Computed values

compound  space group  system  method  remark  result
BaRhGe3(100) slab  I4mm  6.8 Å film  r2SCAN+D3(BJ)-ATM  -  calculated bandgap energy 0.00 eV
KTlCdSnTe4  I222  (010) surface, 12.6 Å film  DFT-PBEsol  -  calculated min. direct gap 1.219 eV
Cs2RbNbOF5  I4mm  -  DFT (r2SCAN)  -  atomic volume 20.8 Å³/atom
TiCoGe  P31m  Sb_Ge center (next to 6 Co and 3 Ti), 1 in 9  N12  doubtful: the cells may be in different spin or electronic states, so their differences needn't come from the stated change  DOS within ~0.4 eV of EF 0.819 states/eV per atom; near-EF spin polarization -0.18 %; total magnetic moment per cell 0.203 μ_B; maximum local spin moment 0.299 μ_B
MnB  Cmcm  -  TM  -  DOS within ~0.4 eV of EF 0.489 states/eV per atom; near-EF spin polarization 14.57 %; maximum local spin moment 1.946 μ_B
Ba2AgZn3  Fmmm  Cd_Ag center, 1 in 4  PET-MAD-S 1.6 (machine-learned potential)  -  ΔE_sub 0.04 eV
Ca2Mg5Y(100) slab  I4/mmm  13.3 Å film  DFT-PBEsol  -  surface formation energy 0.75 J/m²
Cs2Ni3S4(110) slab  Fmmm  10.1 Å film  DFT-PBEsol  -  net magnetic moment μ 0.11 μB/atom